DFT-r2SCAN gives an O atom (bonded to 3 In and 1 Ga; 3.33 Å from the defect) at interstitial H (charge -1; as a hydroxyl; nearest metals Ga at 2.7 Å, Zn at 2.7 Å, In at 2.9 Å, In at 2.9 Å and In at 3.1 Å) in amorphous mixed oxide of indium, gallium and zinc in the atomic proportions 2:2:1 (remark: not checked against measurements; a learned potential made the glass; metals trap two of the electrons, and in HSE06 such forms are almost never as stable as charge +1; without the cell's charged background, about 0.2 eV higher per unit of positive charge; with the core hole its sign may differ) an O 1s BE shift (initial state only) vs. mean O BE of the defect-free film of -0.29 eV and an initial-state chemical shift of the O 1s XPS binding energy from the same atom's defect-free value of -0.13 eV.

DFT-r2SCAN predicts that an O atom (bonded to 1 In, 1 Ga and 1 Zn; 3.14 Å from the defect) at an O vacancy holding one H (charge -1; as H on metal; the missing O was bonded to 2 Ga and 1 Zn; nearest metals Ga at 1.6 Å, Zn at 1.7 Å, Ga at 2.1 Å, Ga at 3.1 Å and Zn at 3.5 Å) in melt-quenched amorphous InGaZnO4 (quench rate 3 K/ps) (remark: not checked against measurements; a learned potential made the glass; it may ionize in a larger cell; metals trap two of the electrons, and in HSE06 such forms are almost never as stable as charge +1; without the cell's charged background, about 0.2 eV higher per unit of positive charge; with the core hole its sign may differ) has an O 1s BE shift (initial state only) vs. mean O BE of the defect-free film of -0.68 eV and an initial-state chemical shift of the O 1s XPS binding energy from the same atom's defect-free value of -0.32 eV.